rev-vdW-DF2 predicts that cleavage of adsorbed cyclo[CH(SiH)CHCHCHCH] into adsorbed cyclopentadienyl and adsorbed SiH on the mixed Si/Ti-terminated Ti$_5$Si$_3$(0001) surface (remark: this method missed its lab check; the program warned about an electronic state) has an intrinsic activation energy of the surface step, from the adsorbed reactant of 0.23 eV.
r²SCAN+rVV10//rev-vdW-DF2 predicts that the reaction CoCp(CO)2* → Co(CO)2* + (Cp)* on Si-terminated CoSi2(111) precovered with 5.4 CH3 per nm² (simulation cell of 1.49 nm² in the surface plane) (remark: the same calculation in rev-vdW-DF2 missed its lab check on clean surfaces' barriers; the surface itself rearranges; DFT didn't follow the whole path; the clean surface's value is doubtful) has a transition-state energy relative to that on the clean surface, both referenced to the gas phase of -0.04 eV.
DFT-HSE06 predicts that Ir$_{\mathrm{Ga}}$ in InGaZnO$_4$ (space group P2/m) (Ga and Zn ordered in rows, charge 0, spin 1, about Cs symmetry, nucleus: O with 2 Zn at 1.96 Å, 1 Ga at 2.04 Å and 1 Ir at 2.10 Å, 2.1 Å from the atom with the most spin) has a p-orbital spin population in the atom's PAW sphere of 0.151 electrons.
vdW-DF2 gives PH$_3$ on unpassivated, bare Ni(100) (coverage 1.04 per nm², reacted: split into P (on Ni) and 3 × H (on Ni), 3 P-H bonds opened) (remark: the same calculation in r2SCAN+rVV10 missed its lab check; other products may be lower) an E$_{ads}$ for reactive adsorption from the gas phase (negative if exothermic) of -2.31 eV.
DD-PBE0 on HSE06 geometries predicts that N$_{\mathrm{O}}$-N$_{\mathrm{O}}$ in HfSiO$_4$ (space group I4$_1$/amd) (charge -1, spin 1/2, about C1 symmetry, nucleus: Si with 3 O at 1.62 to 1.63 Å and 1 N at 1.70 Å, 1.7 Å from the atom with the most spin) (remark: this charge is never the stable one; the isotropic part lacks core polarization) has a ²⁹Si isotropic hyperfine coupling constant of 31.7 MHz and a ²⁹Si anisotropic hyperfine parameter b (with A∥ = a + 2b) of 1.08 MHz.
optB86b-vdW predicts that a bilayer of PtSSe (Se-Pt-S from the bottom) on PtSSe (S-Pt-Se from the bottom) in AbC CbA stacking (sites lettered from the bottom, anions in capitals) (remark: not checked against measurements; sensitive to the choice of valence shells) has a ΔE vs. AbC AcB stacking of 103.93 meV per unit cell and an interlayer distance between facing atomic planes of 3.783 angstrom.
rev-vdW-DF2 predicts that the reaction Ru(C2H5)Cp(CO)2* → Ru(C2H5)(CO)2* + (Cp)* on Ru(10-11) (remark: this method missed its lab check; DFT didn't follow the whole path) has an intrinsic activation energy of the surface step, from the adsorbed reactant of 0.24 eV and an E$_{TS}$ − E(gas-phase reactant) of -3.35 eV.
r²SCAN+rVV10 gives one Nb atom on suspended single-layer 1H-WS$_2$ with a vacancy cluster of one W plus its six nearest-neighbour S atoms (remark: this method missed its lab check; includes a lasting relaxation of the sheet; the empty opening is metastable) an E$_{bind}$ at the most favourable binding site, free-atom reference, positive when bound of 8.61 eV, a penetration transition-state energy vs. free atom of -8.29 eV, an E$_f$ at the lowest-energy site (μ_Nb = bulk Nb) of -1.85 eV, a relative energy of the pass-through transition state (zero: Nb atom in its bulk) of -1.53 eV, a relative energy of the deepest site (zero: adatom on pristine sheet) of -6.55 eV and an energy at the top of the pass-through path measured from the adatom state on the pristine monolayer of -6.23 eV.
DFT-r2SCAN predicts that I$_{\mathrm{i}}$ in Ni$_3$Si (space group Pm$\bar{3}$m) (another low site, I takes a site of Si and pushes that atom out, I next to 11 Ni, one Si atom moved from its own site to a site of Ni, host Ni displaced off the lattice sites, 0.20 Å from the nearest ideal Si site) (remark: rough, from a coarse k-mesh) has a relaxation volume ΔV$_{rel}$ of 32.6 Å³.
DFT-r2SCAN gives B$_{\mathrm{Mg}}$-B$_{\mathrm{Mg}}$ in B1 MgO (charge -1, C2v symmetry, local vibrational mode: the 3rd highest of 5, shared by the defect's B and B) (remark: its lab check passed, but had no case like this) an ω$_{harm}$ of 915 cm^-1 and a harmonic wavenumber ω for the doubly ¹⁰B-substituted defect (¹¹B₂ → ¹⁰B₂) of 940 cm^-1.
HSE06 on r²SCAN geometries predicts that an O atom (bonded to 4 Zn at 1.93 to 2.05 Å) in amorphous InZnO_x (In/Zn = 1/5) (undefected host, quenched structure no. 6) (remark: such values missed their lab check; a learned potential made the glass) has a nuclear quadrupole coupling constant C_Q of ¹⁷O of 2.54 MHz.
rev-vdW-DF2 gives the reaction Al(Me-amd)Cl* → Al(Me-amd)* + Cl* on Al-terminated Ni2Al3(10-11) (Me-amd: N,N'-dimethylacetamidinate) (remark: this method puts whole depositions too far uphill) a Δ$_r$E for separately adsorbed species of 0.20 eV.